Computed values

Task: estimate the PET-OMat-S+D3(BJ) (machine-learned potential) result for xenon (Im3̄m) (at a pressure of 4 GPa).
Answer: atomic volume 41 Å³ per atom

Q: What does GGA-PBEsol give for Ga5B2P4Sb3 (R3m)?
A: The near-Fermi-level density of states (DOS, window half-width ≈ 0.4 eV) is 0.106 states/eV per atom.